Relaxed structures from a DFT study of interstitial He at the coherent twin boundary on (111) in BAs (F-43m); a rotation twin

They can include metastable forms, forms that only their symmetry keeps from distorting, and reference structures, such as a clean host or a free molecule. Many lattices were held, and may come from another functional. Learned potentials proposed many of the starting structures, and made any amorphous part.

A periodic cell with the fault and a point defect at one site (144 As, 144 B and 1 He atoms), relaxed in r2SCAN:
289
Lattice="10.1538 -5.8623 0 0 11.7246 0 0 0 33.2042" pbc="T T T"
As 5.076 -2.931 2.051
As 8.461 -2.931 2.051
As -0.001 0 2.051
As 3.384 0 2.052
As 6.768 0 2.051
As 10.153 0 2.051
As 1.692 2.931 2.052
As 5.076 2.931 2.052
As 8.46 2.931 2.051
As 3.384 5.862 2.051
As 6.768 5.862 2.051
As 1.691 8.793 2.051
B 6.769 -3.908 2.741
B 1.691 -0.977 2.742
B 5.076 -0.977 2.742
B 8.46 -0.977 2.741
B -0.001 1.954 2.742
B 3.384 1.954 2.743
B 6.769 1.954 2.742
B 1.692 4.885 2.742
B 5.076 4.885 2.742
B 8.461 4.885 2.741
B -0.001 7.816 2.741
B 3.384 7.816 2.741
As 6.768 -3.908 4.813
As 10.152 -3.908 4.814
As 5.076 -0.977 4.814
As 8.46 -0.977 4.813
As 3.384 1.954 4.816
As 6.768 1.954 4.814
As 10.152 1.954 4.813
As 1.691 4.885 4.814
As 5.076 4.885 4.814
As 8.461 4.886 4.812
As 3.383 7.815 4.812
As 1.691 10.747 4.814
B 8.46 -4.885 5.503
B 6.768 -1.955 5.503
B 10.151 -1.953 5.502
B 1.69 0.977 5.505
B 5.077 0.977 5.506
B 8.461 0.977 5.504
B 3.384 3.909 5.505
B 6.77 3.909 5.502
B 10.152 3.907 5.503
B 1.691 6.84 5.504
B 5.076 6.84 5.503
B 3.384 9.769 5.502
As 6.769 -1.956 7.574
As 10.15 -1.953 7.572
As 1.69 0.976 7.576
As 5.078 0.976 7.577
As 8.462 0.977 7.574
As 3.383 3.91 7.576
As 6.771 3.909 7.571
As 10.152 3.907 7.574
As 1.69 6.84 7.574
As 5.076 6.84 7.574
As 8.459 6.839 7.574
As 3.383 9.767 7.572
B 5.077 -2.931 8.268
B 8.46 -2.932 8.268
B 3.384 -0.006 8.262
B 6.773 -0.003 8.265
B 1.686 2.934 8.262
B 5.081 2.934 8.262
B 8.461 2.93 8.268
B 0 5.862 8.268
B 3.384 5.867 8.266
B 6.768 5.863 8.268
B 10.149 5.86 8.265
B 1.69 8.793 8.268
As 3.384 -0.023 10.349
As 1.673 2.941 10.349
As 5.095 2.942 10.349
As 5.079 -2.932 10.364
As 8.459 -2.933 10.364
As 6.786 -0.01 10.358
As 8.463 2.928 10.364
As 0.001 5.864 10.364
As 3.384 5.882 10.359
As 6.767 5.864 10.363
As 10.136 5.852 10.358
As 1.689 8.793 10.364
B 1.658 0.957 11.049
B 5.109 0.957 11.048
B 3.384 3.946 11.049
B 6.771 -1.959 11.061
B 10.146 -1.951 11.058
B 8.466 0.976 11.061
B 6.776 3.912 11.058
B 10.15 3.904 11.061
B 1.689 6.843 11.061
B 5.079 6.843 11.061
B 8.455 6.839 11.061
B 3.384 9.761 11.058
He 3.386 1.954 11.752
As 3.385 -1.952 13.131
As 6.773 -1.957 13.132
As 1.673 0.965 13.148
As 5.096 0.965 13.148
As 8.466 0.975 13.132
As 0.002 3.907 13.131
As 3.384 3.931 13.148
As 6.767 3.907 13.131
As 10.15 3.905 13.132
As 1.691 6.844 13.132
As 5.077 6.843 13.132
As 8.457 6.838 13.132
B 6.768 -3.909 13.823
B 10.145 -3.91 13.829
B 5.082 -0.984 13.829
B 8.464 -0.979 13.823
B 6.777 1.952 13.828
B 1.689 4.893 13.829
B 5.08 4.893 13.829
B 8.459 4.884 13.823
B 0 7.816 13.824
B 3.384 7.819 13.823
B 1.686 10.74 13.829
B 3.384 1.954 13.863
As 6.769 -3.909 15.897
As 10.151 -3.908 15.9
As 5.078 -0.98 15.9
As 8.462 -0.978 15.897
As 3.385 1.953 15.917
As 6.772 1.954 15.9
As 1.691 4.886 15.9
As 5.079 4.887 15.901
As 8.461 4.885 15.897
As 0 7.816 15.897
As 3.385 7.817 15.897
As 1.692 10.744 15.9
B 8.46 -2.931 16.59
B 3.385 -0.004 16.593
B 6.77 -0.001 16.589
B 1.689 2.932 16.593
B 5.08 2.932 16.593
B 8.463 2.931 16.59
B -0.001 5.863 16.59
B 3.384 5.863 16.589
B 6.77 5.863 16.59
B 1.692 8.792 16.59
B 5.077 8.792 16.59
B -0.001 11.724 16.589
As 5.078 -2.932 18.662
As 8.461 -2.931 18.662
As 0.001 0 18.661
As 3.385 -0.003 18.664
As 6.77 0 18.661
As 1.691 2.932 18.664
As 5.08 2.932 18.664
As 8.463 2.932 18.662
As 0 5.862 18.662
As 3.385 5.862 18.661
As 6.771 5.862 18.662
As 1.693 8.792 18.662
B 8.462 -4.885 19.352
B 6.769 -1.954 19.352
B 1.693 0.976 19.352
B 5.078 0.976 19.352
B 8.462 0.977 19.352
B -0.001 3.909 19.353
B 3.385 3.908 19.352
B 6.771 3.909 19.353
B 1.693 6.839 19.352
B 5.077 6.839 19.352
B 0.001 9.77 19.352
B 3.385 9.769 19.353
As 8.463 -4.885 21.423
As 3.385 -1.955 21.424
As 6.77 -1.954 21.424
As 1.693 0.977 21.423
As 5.078 0.977 21.424
As 8.462 0.977 21.423
As 0 3.909 21.424
As 3.385 3.909 21.423
As 6.771 3.909 21.424
As 1.693 6.839 21.424
As 5.078 6.839 21.424
As 0.001 9.771 21.424
B 6.77 -3.908 22.113
B 1.693 -0.977 22.114
B 5.078 -0.977 22.114
B 8.462 -0.977 22.114
B 0.001 1.954 22.114
B 3.385 1.954 22.113
B 6.77 1.954 22.114
B 1.693 4.885 22.114
B 5.078 4.885 22.114
B 8.463 4.886 22.114
B 0.001 7.816 22.113
B 3.385 7.816 22.114
As 6.77 -3.908 24.184
As 1.693 -0.977 24.184
As 5.078 -0.977 24.184
As 8.462 -0.977 24.184
As 0.001 1.955 24.184
As 3.385 1.955 24.184
As 6.77 1.954 24.184
As 1.693 4.886 24.184
As 5.078 4.886 24.184
As 8.463 4.886 24.184
As 0.001 7.817 24.184
As 3.386 7.817 24.184
B 5.078 -2.931 24.875
B 8.462 -2.931 24.875
B 0.001 0 24.875
B 3.385 0 24.875
B 6.77 0 24.876
B 1.693 2.931 24.875
B 5.078 2.931 24.875
B 8.462 2.931 24.875
B 0.001 5.863 24.875
B 3.385 5.863 24.876
B 6.77 5.863 24.875
B 1.693 8.794 24.875
As 5.077 -2.931 26.968
As 8.462 -2.931 26.968
As 0 0 26.969
As 3.385 0 26.968
As 6.769 0 26.968
As 1.693 2.931 26.968
As 5.077 2.931 26.968
As 8.462 2.931 26.968
As 0 5.862 26.969
As 3.385 5.862 26.968
As 6.769 5.862 26.968
As 1.693 8.794 26.968
B 6.77 -3.908 27.664
B 1.693 -0.977 27.664
B 5.077 -0.977 27.664
B 8.462 -0.977 27.664
B 0 1.954 27.664
B 3.385 1.954 27.664
B 6.77 1.954 27.664
B 1.693 4.886 27.664
B 5.077 4.885 27.664
B 8.462 4.886 27.664
B 0.001 7.817 27.664
B 3.385 7.817 27.664
As 6.769 -3.908 29.732
As 1.692 -0.977 29.732
As 5.077 -0.977 29.732
As 8.461 -0.977 29.732
As 0 1.954 29.732
As 3.384 1.954 29.732
As 6.769 1.954 29.732
As 1.692 4.885 29.732
As 5.077 4.885 29.732
As 8.461 4.885 29.732
As 0 7.817 29.732
As 3.384 7.816 29.732
B 8.462 -4.885 30.422
B 3.385 -1.954 30.422
B 6.769 -1.954 30.422
B 1.692 0.977 30.422
B 5.077 0.977 30.422
B 8.462 0.977 30.422
B 0 3.908 30.422
B 3.385 3.908 30.422
B 6.769 3.908 30.422
B 1.692 6.84 30.422
B 5.077 6.84 30.422
B 0 9.771 30.422
As 8.461 -4.885 32.493
As 3.384 -1.954 32.493
As 6.769 -1.954 32.493
As 1.692 0.977 32.493
As 5.076 0.977 32.493
As 8.461 0.977 32.493
As 0 3.908 32.493
As 3.384 3.908 32.493
As 6.769 3.908 32.493
As 1.692 6.839 32.494
As 5.076 6.839 32.493
As -0.001 9.77 32.493
B 5.077 -2.931 33.184
B 8.461 -2.931 33.184
B 0 0 33.183
B 3.384 0 33.184
B 6.769 0 33.183
B 1.692 2.931 33.184
B 5.077 2.931 33.184
B 8.461 2.931 33.184
B 0 5.862 33.183
B 3.384 5.862 33.183
B 6.769 5.862 33.184
B 1.692 8.794 33.184

A periodic cell with the fault and a point defect at one site (144 As, 144 B and 1 He atoms), relaxed in r2SCAN:
289
Lattice="10.1538 -5.8623 0 0 11.7246 0 0 0 33.2042" pbc="T T T"
As 5.078 -2.931 2.053
As 8.463 -2.931 2.052
As 0.001 0 2.052
As 3.386 0 2.053
As 6.77 0 2.052
As 1.693 2.931 2.052
As 5.078 2.931 2.052
As 8.462 2.931 2.052
As 0.001 5.862 2.052
As 3.386 5.862 2.052
As 6.77 5.862 2.052
As 1.693 8.794 2.052
B 6.77 -3.908 2.742
B 1.693 -0.977 2.743
B 5.078 -0.977 2.743
B 8.463 -0.977 2.743
B 0.001 1.954 2.743
B 3.386 1.954 2.743
B 6.77 1.954 2.743
B 1.693 4.886 2.742
B 5.078 4.885 2.742
B 8.462 4.885 2.742
B 0.001 7.816 2.742
B 3.386 7.817 2.743
As 6.77 -3.908 4.814
As 1.693 -0.977 4.815
As 5.078 -0.977 4.815
As 8.462 -0.977 4.814
As 0 1.954 4.815
As 3.385 1.954 4.815
As 6.77 1.954 4.815
As 1.693 4.885 4.814
As 5.077 4.885 4.814
As 8.462 4.885 4.814
As 0.001 7.816 4.814
As 3.385 7.817 4.815
B 8.462 -4.885 5.504
B 3.385 -1.954 5.506
B 6.77 -1.954 5.504
B 1.693 0.977 5.506
B 5.078 0.977 5.506
B 8.463 0.977 5.504
B 0.001 3.909 5.504
B 3.385 3.909 5.504
B 6.77 3.908 5.504
B 1.693 6.839 5.504
B 5.078 6.839 5.504
B 0 9.771 5.504
As 8.461 -4.886 7.575
As 3.385 -1.954 7.576
As 6.771 -1.955 7.575
As 1.692 0.977 7.577
As 5.077 0.977 7.577
As 8.462 0.977 7.575
As 0 3.908 7.574
As 3.385 3.909 7.575
As 6.769 3.909 7.574
As 1.692 6.84 7.575
As 5.078 6.839 7.574
As -0.001 9.77 7.574
B 5.079 -2.932 8.266
B 8.463 -2.932 8.266
B 3.385 0 8.27
B 6.771 -0.001 8.266
B 1.693 2.933 8.266
B 5.077 2.933 8.266
B 8.461 2.93 8.266
B 0.001 5.862 8.267
B 3.385 5.864 8.266
B 6.769 5.862 8.267
B 1.691 8.793 8.266
B -0.001 11.724 8.266
As 5.08 -2.933 10.359
As 8.464 -2.933 10.359
As 3.385 0 10.364
As 6.772 -0.002 10.359
As 1.692 2.934 10.359
As 5.077 2.934 10.359
As 8.459 2.93 10.359
As 0 5.862 10.361
As 3.385 5.865 10.359
As 6.769 5.862 10.361
As 10.151 5.861 10.358
As 1.69 8.792 10.358
B 6.773 -1.957 11.054
B 1.687 0.98 11.051
B 5.082 0.98 11.051
B 8.462 0.977 11.057
B 0 3.909 11.058
B 3.385 3.913 11.054
B 6.769 3.909 11.058
B 10.15 3.906 11.054
B 1.691 6.839 11.057
B 5.078 6.839 11.058
B 8.461 6.839 11.058
B 3.384 9.764 11.051
As 6.786 -1.963 13.122
As 1.673 0.989 13.113
As 5.096 0.988 13.113
As 8.463 0.975 13.128
As 0.001 3.911 13.128
As 3.385 3.928 13.122
As 6.769 3.911 13.128
As 10.138 3.899 13.122
As 1.689 6.839 13.128
As 5.08 6.839 13.128
As 8.459 6.837 13.128
As 3.384 9.748 13.113
B 10.146 -3.904 13.817
B 5.109 -0.996 13.807
B 8.466 -0.977 13.82
B 3.385 1.991 13.807
B 6.777 1.959 13.818
B 10.151 1.95 13.82
B 1.69 4.889 13.82
B 5.079 4.889 13.82
B 8.457 4.885 13.82
B 3.384 7.807 13.817
B 6.771 7.813 13.82
B 1.66 10.729 13.808
He 3.385 0.001 14.512
As 6.773 -3.911 15.894
As 5.097 -0.988 15.91
As 8.466 -0.978 15.894
As 0.002 1.953 15.893
As 3.385 1.978 15.91
As 6.767 1.953 15.894
As 10.15 1.952 15.894
As 1.692 4.89 15.894
As 5.078 4.89 15.894
As 8.457 4.884 15.894
As 3.385 7.819 15.894
As 1.673 10.736 15.91
B 8.464 -2.932 16.585
B 3.385 0 16.625
B 6.778 -0.001 16.591
B 1.689 2.939 16.591
B 5.08 2.94 16.591
B 8.459 2.93 16.585
B 0 5.863 16.586
B 3.385 5.865 16.585
B 6.769 5.862 16.586
B 10.145 5.861 16.591
B 1.687 8.787 16.591
B 5.083 8.787 16.591
As 10.151 -5.861 18.663
As 8.462 -2.931 18.659
As 3.385 0 18.679
As 6.772 0.001 18.663
As 1.69 2.933 18.663
As 5.079 2.933 18.663
As 8.462 2.931 18.659
As 0 5.863 18.66
As 3.385 5.863 18.659
As 6.77 5.862 18.66
As 1.692 8.791 18.663
As 5.078 8.791 18.663
B 8.46 -4.884 19.352
B 6.77 -1.954 19.351
B 10.153 -1.953 19.353
B 1.689 0.979 19.356
B 5.08 0.979 19.356
B 8.463 0.978 19.352
B 3.385 3.909 19.351
B 6.771 3.909 19.352
B 1.693 6.838 19.352
B 5.077 6.838 19.353
B -0.001 9.77 19.351
B 3.385 9.767 19.356
As 8.461 -4.884 21.424
As 6.77 -1.954 21.423
As 1.691 0.978 21.426
As 5.079 0.978 21.426
As 8.463 0.978 21.424
As -0.001 3.909 21.424
As 3.385 3.909 21.423
As 6.77 3.909 21.424
As 1.693 6.839 21.424
As 5.077 6.839 21.424
As 0 9.771 21.423
As 3.385 9.769 21.426
B 6.769 -3.908 22.114
B 10.152 -3.907 22.115
B 1.692 -0.977 22.114
B 5.078 -0.977 22.114
B 8.462 -0.976 22.114
B 3.385 1.955 22.114
B 6.771 1.955 22.115
B 1.692 4.885 22.114
B 5.077 4.885 22.114
B 8.462 4.886 22.114
B 0.001 7.817 22.114
B 3.385 7.815 22.115
As 6.769 -3.908 24.185
As 1.693 -0.977 24.184
As 5.078 -0.977 24.184
As 8.462 -0.977 24.185
As 0 1.955 24.185
As 3.385 1.954 24.184
As 6.771 1.955 24.185
As 1.693 4.885 24.184
As 5.078 4.885 24.185
As 8.462 4.886 24.184
As 0.001 7.816 24.184
As 3.385 7.816 24.185
B 5.077 -2.931 24.876
B 8.461 -2.931 24.876
B 0 0 24.876
B 3.385 0 24.875
B 6.77 0 24.876
B 1.693 2.931 24.876
B 5.078 2.931 24.876
B 8.463 2.932 24.876
B 0.001 5.862 24.876
B 3.385 5.862 24.876
B 6.77 5.863 24.876
B 1.692 8.793 24.876
As 5.077 -2.931 26.969
As 8.462 -2.931 26.969
As 0.001 0 26.969
As 3.385 0 26.969
As 6.77 0 26.969
As 1.693 2.931 26.969
As 5.078 2.931 26.969
As 8.463 2.931 26.969
As 0.001 5.862 26.969
As 3.385 5.862 26.969
As 6.77 5.862 26.969
As 1.693 8.793 26.969
B 6.77 -3.908 27.665
B 1.693 -0.977 27.664
B 5.078 -0.977 27.665
B 8.462 -0.977 27.664
B 0.001 1.954 27.664
B 3.386 1.954 27.665
B 6.77 1.954 27.665
B 1.693 4.885 27.664
B 5.078 4.885 27.664
B 8.462 4.885 27.665
B 0.001 7.816 27.665
B 3.385 7.817 27.664
As 6.77 -3.908 29.733
As 1.693 -0.977 29.733
As 5.077 -0.977 29.733
As 8.462 -0.977 29.733
As 0.001 1.954 29.733
As 3.385 1.954 29.733
As 6.77 1.954 29.733
As 1.693 4.885 29.733
As 5.078 4.885 29.733
As 8.462 4.885 29.733
As 0.001 7.816 29.733
As 3.385 7.816 29.733
B 8.463 -4.885 30.422
B 3.385 -1.954 30.423
B 6.77 -1.954 30.423
B 1.693 0.977 30.423
B 5.078 0.977 30.423
B 8.463 0.977 30.423
B 0.001 3.908 30.423
B 3.386 3.908 30.423
B 6.77 3.908 30.423
B 1.693 6.839 30.423
B 5.078 6.839 30.423
B 0.001 9.771 30.423
As 8.462 -4.885 32.494
As 3.385 -1.954 32.494
As 6.77 -1.954 32.494
As 1.693 0.977 32.494
As 5.078 0.977 32.494
As 8.462 0.977 32.494
As 0.001 3.908 32.494
As 3.385 3.908 32.494
As 6.77 3.908 32.494
As 1.693 6.84 32.494
As 5.078 6.84 32.494
As 0.001 9.771 32.494
B 5.078 -2.931 33.185
B 8.463 -2.931 33.185
B 0.001 0 33.185
B 3.386 0 33.185
B 6.77 0 33.185
B 1.693 2.931 33.185
B 5.078 2.931 33.185
B 8.462 2.931 33.185
B 0.001 5.863 33.184
B 3.386 5.863 33.185
B 6.77 5.863 33.185
B 1.693 8.794 33.185

A periodic cell with the fault and a point defect at one site (144 As, 144 B and 1 He atoms), relaxed in r2SCAN:
289
Lattice="10.1538 -5.8623 0 0 11.7246 0 0 0 33.2042" pbc="T T T"
As 5.078 -2.932 2.052
As 8.462 -2.932 2.052
As 0.001 -0.001 2.052
As 3.385 -0.001 2.052
As 6.77 0 2.052
As 1.693 2.931 2.052
As 5.078 2.931 2.053
As 8.462 2.931 2.052
As 0.001 5.862 2.053
As 3.385 5.862 2.053
As 6.77 5.862 2.052
As 1.693 8.793 2.052
B 6.77 -3.909 2.743
B 1.693 -0.978 2.742
B 5.078 -0.978 2.743
B 8.462 -0.977 2.743
B 0.001 1.954 2.743
B 3.386 1.954 2.743
B 6.77 1.954 2.743
B 1.693 4.885 2.743
B 5.078 4.885 2.743
B 8.463 4.885 2.743
B 0.001 7.816 2.743
B 3.386 7.816 2.743
As 6.77 -3.908 4.814
As 1.692 -0.977 4.814
As 5.077 -0.978 4.814
As 8.461 -0.977 4.814
As 0 1.954 4.814
As 3.385 1.954 4.815
As 6.77 1.954 4.815
As 1.692 4.885 4.814
As 5.077 4.885 4.815
As 8.462 4.885 4.814
As 0 7.816 4.814
As 3.385 7.816 4.815
B 8.462 -4.885 5.505
B 3.385 -1.954 5.505
B 6.769 -1.954 5.505
B 1.693 0.976 5.504
B 5.077 0.976 5.504
B 8.462 0.977 5.505
B 0 3.908 5.504
B 3.385 3.908 5.505
B 6.77 3.908 5.504
B 1.692 6.84 5.504
B 5.078 6.84 5.504
B 0 9.771 5.504
As 8.461 -4.885 7.575
As 3.384 -1.953 7.575
As 6.769 -1.954 7.575
As 10.152 -1.954 7.574
As 1.691 0.976 7.574
As 5.077 0.975 7.574
As 8.462 0.977 7.576
As 3.384 3.908 7.575
As 6.77 3.908 7.574
As 1.691 6.841 7.574
As 5.077 6.84 7.574
As 0 9.771 7.575
B 10.153 -5.862 8.267
B 5.077 -2.93 8.267
B 8.46 -2.931 8.268
B 3.385 0 8.268
B 6.77 0 8.267
B 1.69 2.93 8.263
B 5.079 2.929 8.262
B 8.462 2.931 8.268
B 0 5.862 8.268
B 3.384 5.865 8.263
B 6.769 5.862 8.267
B 1.692 8.795 8.267
As 10.153 -5.863 10.361
As 5.077 -2.93 10.361
As 8.46 -2.931 10.361
As 3.384 0 10.362
As 6.77 0 10.361
As 1.687 2.928 10.353
As 5.082 2.928 10.353
As 8.462 2.93 10.362
As 0 5.862 10.362
As 3.384 5.868 10.353
As 6.769 5.862 10.361
As 1.692 8.795 10.361
B 3.384 3.908 11.024
B 8.461 -4.885 11.059
B 3.384 -1.954 11.059
B 6.769 -1.954 11.059
B 10.152 -1.955 11.056
B 1.69 0.976 11.056
B 5.078 0.976 11.056
B 8.461 0.977 11.059
B 6.771 3.908 11.056
B 1.691 6.841 11.056
B 5.077 6.841 11.056
B 0 9.771 11.059
As 8.463 -4.884 13.129
As 6.77 -1.954 13.129
As 10.15 -1.952 13.126
As 1.692 0.972 13.126
As 5.078 0.972 13.126
As 8.46 0.978 13.13
As 3.385 3.908 13.067
As 6.774 3.909 13.126
As 1.689 6.843 13.126
As 5.081 6.842 13.126
As 0 9.771 13.129
As 3.385 9.768 13.129
B 6.771 -3.906 13.82
B 5.077 -0.98 13.82
B 8.459 -0.976 13.821
B 3.385 1.94 13.81
B 0.002 1.955 13.82
B 6.767 1.955 13.821
B 10.151 1.956 13.82
B 1.68 4.892 13.811
B 5.09 4.892 13.81
B 8.464 4.887 13.82
B 3.385 7.814 13.82
B 1.692 10.744 13.82
He 3.385 3.909 15.201
As 6.775 -3.902 15.895
As 10.151 -3.91 15.896
As 5.08 -0.986 15.895
As 8.453 -0.976 15.895
As 3.384 1.895 15.915
As 6.773 1.952 15.896
As 10.148 1.96 15.895
As 1.641 4.915 15.915
As 5.128 4.914 15.915
As 8.47 4.888 15.895
As 3.385 7.82 15.896
As 1.69 10.739 15.895
B 8.462 -2.928 16.587
B 0.004 -0.001 16.587
B 3.384 -0.033 16.598
B 6.765 -0.002 16.587
B 10.125 0.016 16.598
B 1.681 2.925 16.596
B 5.088 2.924 16.596
B 8.461 2.936 16.587
B 3.384 5.876 16.596
B 6.797 5.879 16.598
B 1.689 8.79 16.587
B 5.079 8.79 16.587
As 5.078 -2.932 18.661
As 8.463 -2.93 18.661
As 0.002 -0.001 18.661
As 3.385 -0.008 18.668
As 6.769 -0.001 18.661
As 10.148 0.004 18.668
As 1.69 2.929 18.664
As 5.081 2.929 18.664
As 8.462 2.932 18.661
As 3.385 5.865 18.663
As 6.776 5.866 18.668
As 1.692 8.792 18.661
B 3.385 3.907 19.349
B 8.466 -4.883 19.356
B 6.77 -1.955 19.351
B 10.153 -1.953 19.354
B 1.693 0.975 19.353
B 5.077 0.974 19.354
B 8.458 0.979 19.356
B 6.772 3.909 19.354
B 1.691 6.84 19.354
B 5.079 6.84 19.354
B 0.001 9.77 19.352
B 3.385 9.766 19.355
As 8.464 -4.884 21.426
As 6.77 -1.954 21.424
As 1.694 0.976 21.425
As 5.078 0.975 21.425
As 8.46 0.978 21.426
As 0 3.908 21.425
As 3.386 3.908 21.422
As 6.771 3.909 21.425
As 1.692 6.839 21.425
As 5.079 6.839 21.425
As 0.001 9.77 21.424
As 3.386 9.768 21.426
B 6.771 -3.908 22.115
B 1.693 -0.978 22.115
B 5.078 -0.979 22.115
B 8.462 -0.977 22.115
B 0.002 1.954 22.115
B 3.385 1.953 22.114
B 6.769 1.954 22.116
B 1.693 4.885 22.114
B 5.078 4.885 22.113
B 8.463 4.886 22.115
B 0 7.816 22.115
B 3.385 7.815 22.115
As 6.771 -3.908 24.185
As 1.694 -0.978 24.185
As 5.078 -0.978 24.185
As 8.463 -0.978 24.185
As 0.002 1.954 24.185
As 3.386 1.954 24.184
As 6.77 1.954 24.185
As 1.694 4.885 24.184
As 5.078 4.885 24.184
As 8.463 4.885 24.185
As 0.001 7.816 24.185
As 3.386 7.815 24.185
B 5.078 -2.932 24.877
B 8.463 -2.932 24.876
B 0.001 -0.001 24.876
B 3.386 -0.001 24.876
B 6.77 0 24.876
B 1.694 2.931 24.877
B 5.078 2.931 24.876
B 8.462 2.931 24.877
B 0.001 5.862 24.876
B 3.386 5.862 24.876
B 6.77 5.862 24.876
B 1.693 8.793 24.876
As 5.078 -2.932 26.97
As 8.462 -2.932 26.969
As 0.001 -0.001 26.969
As 3.386 -0.001 26.969
As 6.77 -0.001 26.969
As 1.693 2.931 26.97
As 5.078 2.931 26.969
As 8.463 2.931 26.97
As 0.001 5.862 26.969
As 3.386 5.862 26.969
As 6.77 5.862 26.969
As 1.693 8.793 26.969
B 6.771 -3.909 27.665
B 1.694 -0.978 27.665
B 5.078 -0.978 27.665
B 8.463 -0.978 27.665
B 0.001 1.954 27.665
B 3.386 1.954 27.665
B 6.77 1.954 27.665
B 1.694 4.885 27.665
B 5.078 4.885 27.665
B 8.463 4.885 27.665
B 0.001 7.816 27.665
B 3.386 7.816 27.665
As 6.77 -3.909 29.733
As 1.694 -0.978 29.733
As 5.078 -0.978 29.733
As 8.463 -0.978 29.733
As 0.001 1.954 29.733
As 3.386 1.954 29.733
As 6.77 1.954 29.733
As 1.694 4.885 29.733
As 5.078 4.885 29.733
As 8.463 4.885 29.733
As 0.001 7.816 29.733
As 3.386 7.816 29.733
B 8.463 -4.886 30.423
B 3.386 -1.955 30.423
B 6.77 -1.955 30.423
B 1.694 0.977 30.423
B 5.078 0.977 30.423
B 8.463 0.977 30.423
B 0.001 3.908 30.423
B 3.386 3.908 30.423
B 6.771 3.908 30.423
B 1.694 6.839 30.423
B 5.078 6.839 30.423
B 0.001 9.77 30.423
As 8.463 -4.886 32.495
As 3.386 -1.955 32.494
As 6.77 -1.955 32.494
As 1.693 0.977 32.494
As 5.078 0.976 32.495
As 8.462 0.976 32.494
As 0.001 3.907 32.494
As 3.386 3.908 32.494
As 6.77 3.908 32.494
As 1.693 6.839 32.495
As 5.078 6.838 32.494
As 0.001 9.77 32.494
B 5.078 -2.932 33.185
B 8.463 -2.932 33.185
B 0.001 -0.001 33.185
B 3.386 -0.001 33.185
B 6.77 -0.001 33.185
B 1.694 2.931 33.185
B 5.078 2.931 33.185
B 8.463 2.931 33.185
B 0.001 5.862 33.185
B 3.386 5.862 33.185
B 6.771 5.862 33.185
B 1.694 8.793 33.185
